DFT results

Task: estimate the rev-vdW-DF2 result for the band of the O-H stretch of weakly hydrogen-bonded OH bonded to Si (the lower in wavenumber of 2 such; one mode per cell) at the reacting site before the step O-H* + Ir(EtCp)(cod) → O-Ir(cod)* + EtCpH (cod = 1,5-cyclooctadiene) on hydroxylated α-cristobalite SiO2(101) (single silanols, 4.9 OH/nm²) (1.6 nm² per periodic cell).
Answer: average length of the stretching bonds 0.981 Å